Simulation summary

We ran strained cells' stresses (r2SCAN+rVV10) on AgHgInSe3 (space group C222_1) (temperature: 600, bands: hse06, carriers: electrons, doping: 19) and found that its P-wave modulus M as provided to AMSET is 55 GPa.